First-principles data

HSE03+SOC gives the (100) facet of Tl2Na3Br5 (#12) (6.3 Å thick layer) a conduction band minimum below the vacuum level of 3.08 eV. rVV10 gives a two-dimensional (2D) nanosheet of GeSSe (#25) (1L nanosheet) (remark: doubtful) a conduction band minimum below the vacuum level of 4.38 eV. HSEsol gives the (110) facet of CoCaLiH6 (#216) (4.7 Å thick layer) a conduction band minimum below the vacuum level of 1.79 eV. DFT-PBEsol gives the (11-20) surface of KAsSeO6 (P312) (7.3 Å film) a conduction band minimum below the vacuum level of 5.17 eV. TM predicts that a neutral vacant sulfur site (site 1 of 3) in a sheet of PtHf2S3Se3 (supercell size: 27 atoms) has a conduction band minimum below the vacuum level of 5.35 eV. DFT-r2SCAN predicts that the (001) surface of MgSe2 (C2/m) (9.7 Å film) has a conduction band minimum below the vacuum level of 4.24 eV. MS1 gives the (110) facet of magnesium pyrovanadate (#12) (15.1 Å thick layer) a conduction band minimum below the vacuum level of 4.37 eV. rMS-RPBEl predicts that the (11-20) facet of Zr2NaAsTe2 (#166) (4.0 Å thick layer) has a conduction band minimum below the vacuum level of 3.93 eV. DFT-r2SCAN predicts that a two-dimensional (2D) nanosheet of PdMnO4 has a conduction band minimum below the vacuum level of 6.57 eV. r2SCAN+D3(BJ) gives the (001) facet of Ca2PN3 (#64) (11.2 Å thick layer) a conduction band minimum below the vacuum level of 1.29 eV. DFT-HSE06 predicts that the (100) surface of In5PAs2Sb2 (I-4m2) (4.4 Å film) has a conduction band minimum below the vacuum level of 3.52 eV. LAK predicts that the (001) facet of MgS2 (#205) (15.2 Å thick layer) has a conduction band minimum below the vacuum level of 2.85 eV. DFT-PBEsol gives a two-dimensional (2D) nanosheet of SrGe2As2 a conduction band minimum below the vacuum level of 3.74 eV. DFT-HSE06 predicts that the (100) facet of CrK2FrO4 (#121) (15.9 Å thick layer) has a conduction band minimum below the vacuum level of 2.15 eV. HISS predicts that a two-dimensional (2D) nanosheet of ordered In0.5Ga0.5Se (#25) (1L nanosheet) has a conduction band minimum below the vacuum level of 3.78 eV. MVS predicts that a slab model of the (001) surface of PbF3 (about 9 Å thick, with bromine in place of the outermost fluorine) has a conduction band minimum below the vacuum level of 5.11 eV. DFT-HSE06 predicts that the (110) facet of GaRbCs2F6 (#225) (12.9 Å thick layer) has a conduction band minimum below the vacuum level of 1.37 eV. DFT-r2SCAN predicts that the (11-20) facet of InKO2 (#194) (8.3 Å thick layer) has a conduction band minimum below the vacuum level of 2.08 eV. DFT-PBEsol gives a (11-20) film of Rb2K2BeAs2 (about 8 Å thick (on the ordered crystal's own axes)) a conduction band minimum below the vacuum level of 2.45 eV. r2SCAN+D3(BJ)-ATM predicts that the (11-20) surface of SrAl2Ge2O8 (P-3) (8.0 Å film) has a conduction band minimum below the vacuum level of 3.73 eV. DFT (LDA) predicts that the (110) facet of zinc-blende cadmium selenide (#216) (8.6 Å thick layer) has a conduction band minimum below the vacuum level of 4.44 eV. In experiments on CdSe (P63mc), the electron affinity is 4.95 eV (approximate value). TM predicts that a two-dimensional (2D) nanosheet of ordered GaTe0.5S0.5 (#164) (1L nanosheet) (remark: doubtful) has a conduction band minimum below the vacuum level of 3.71 eV. HISS+SOC predicts that the (001) facet of UNa4O5 (#87) (6.9 Å thick layer) has a conduction band minimum below the vacuum level of 1.04 eV. WC gives the (100) facet of K2HOBr (#11) (19.0 Å thick layer) a conduction band minimum below the vacuum level of 1.08 eV.